Calculated properties

formula; symmetry; method; remark; result
MgZn2Cd3S2Se4; Cm, monoclinic; DFT-PBEsol; -; "harmonic average of the effective mass of holes over crystal directions 0.287 m0; energy of mixing ΔE_mix (reference states: MgZn5S2Se4 and MgCd5S2Se4, both in space group Cm) 1.346 meV/atom"
GaAl2PSb2; Imm2, orthorhombic; DFT-PBEsol; -; "harmonic average of the effective mass of holes over crystal directions 0.158 m0; Hill-averaged shear modulus GH 34.00 GPa; E_Hill 86.03 GPa; νH 0.265; aggregate compressional wave velocity VP 4.990 km s⁻¹; transverse acoustic velocity vT in polycrystalline form 2.821 km s⁻¹"
ordered Rb2Se0.25S0.25Te0.5; P2/m, monoclinic; WC; doubtful; harmonic average of the effective mass of holes over crystal directions 2.422 m0
indium(II) sulfide; R-3m, rhombohedral; r2SCAN+D3(BJ)-ATM+SOC; -; harmonic average of the effective mass of holes over crystal directions 0.345 m0